{"compound": "orthorhombic tantalum nickel selenide", "system": "2D form, 2 layers", "method": "PBE+D3(BJ)", "mean distance to the nearest neighbour [Å]": 2.468, "height between the outermost atoms [Å]": 10.78, "mean spacing of the layers [Å]": 6.380}
{"compound": "zircon-type hafnium orthosilicate", "system": "(110) face, 7.0 Å film", "method": "DFT (PBEsol)", "mean distance to the nearest neighbour [Å]": 1.721, "distance between the film's outermost nuclei [Å]": 6.534, "shortest distance between two atoms [Å]": 1.629}
{"compound": "ordered In₀.₅Ga₀.₅As₀.₅Sb₀.₅", "space_group": "P3m1", "system": "(112̄0) face, 6.6 Å film", "method": "DFT (PBE)", "mean distance to the nearest neighbour [Å]": 2.575, "distance between the film's outermost nuclei [Å]": 4.899, "shortest distance between two atoms [Å]": 2.453}
{"compound": "Zn₂PI", "space_group": "R3m", "system": "2D form, 3 layers", "method": "PBE+D3(BJ)", "mean distance to the nearest neighbour [Å]": 2.405, "height between the outermost atoms [Å]": 18.04, "mean spacing of the layers [Å]": 7.114}
{"compound": "Ga2NAs", "space_group": "P3m1", "system": "(11-20) surface, 5.4 Å film", "method": "DFT (r2SCAN)", "mean distance to the nearest neighbour [Å]": 2.034, "distance between the film's outermost nuclei [Å]": 4.521, "shortest distance between two atoms [Å]": 1.864}
{"compound": "Ca2AgZn", "space_group": "Amm2", "system": "(010) surface, 8.1 Å film", "method": "DFT (PBEsol)", "mean distance to the nearest neighbour [Å]": 2.849, "distance between the film's outermost nuclei [Å]": 6.178, "shortest distance between two atoms [Å]": 2.595}
{"compound": "lead hafnate (PbHfO₃)", "space_group": "Pnma", "system": "(001) face, 5.8 Å film", "method": "DFT (PBEsol)", "mean distance to the nearest neighbour [Å]": 2.048, "distance between the film's outermost nuclei [Å]": 4.560, "shortest distance between two atoms [Å]": 1.930}
{"compound": "ordered W₀.₅Mo₀.₅SeTe", "space_group": "Pm", "system": "2D form, 2 layers", "method": "rev-vdW-DF2", "mean distance to the nearest neighbour [Å]": 2.604, "height between the outermost atoms [Å]": 10.76, "mean spacing of the layers [Å]": 6.973}
{"compound": "GaAl₂NP₂", "space_group": "I4̄m2", "system": "(100) face, 5.5 Å film", "method": "DFT (PBE)", "mean distance to the nearest neighbour [Å]": 2.114, "distance between the film's outermost nuclei [Å]": 4.316, "shortest distance between two atoms [Å]": 1.894}
{"compound": "VCrAs₂", "space_group": "Pmc2₁", "system": "(010) face, 6.2 Å film", "method": "DFT (r2SCAN)", "mean distance to the nearest neighbour [Å]": 2.353, "distance between the film's outermost nuclei [Å]": 4.416, "shortest distance between two atoms [Å]": 2.312}
{"compound": "NaTl-type LiZn", "space_group": "Fd-3m", "system": "(111) surface, 3.6 Å film", "method": "DFT (PBE)", "mean distance to the nearest neighbour [Å]": 2.571, "distance between the film's outermost nuclei [Å]": 2.624, "shortest distance between two atoms [Å]": 2.518}
{"compound": "BaZn2Sn2", "system": "(100) film, about 7 Å thick, with Cs for the outermost Ba", "method": "DFT (PBEsol)", "mean distance to the nearest neighbour [Å]": 2.876, "height between the outermost atoms [Å]": 5.917, "distance from a replaced site to the nearest atom of the rest of the film [Å]": 3.797}
{"compound": "Fe₂Ni₃", "space_group": "C2/m", "system": "(100) face, 10.7 Å film", "method": "DFT (PBEsol)", "mean distance to the nearest neighbour [Å]": 2.407, "distance between the film's outermost nuclei [Å]": 9.690, "shortest distance between two atoms [Å]": 2.376}
{"compound": "LiCoAs", "space_group": "P4/nmm", "system": "(001) surface, 12.1 Å film", "method": "DFT (r2SCAN)", "mean distance to the nearest neighbour [Å]": 2.440, "distance between the film's outermost nuclei [Å]": 9.950, "shortest distance between two atoms [Å]": 2.317}
{"compound": "AlVC2", "space_group": "P63mc", "system": "(10-10) surface, 14.3 Å film", "method": "DFT (PBEsol)", "mean distance to the nearest neighbour [Å]": 1.920, "distance between the film's outermost nuclei [Å]": 12.97, "shortest distance between two atoms [Å]": 1.840}
{"compound": "IrNiGe2", "space_group": "Pmn21", "system": "(100) surface, 7.3 Å film", "method": "DFT (PBE)", "mean distance to the nearest neighbour [Å]": 2.399, "distance between the film's outermost nuclei [Å]": 5.595, "shortest distance between two atoms [Å]": 2.355}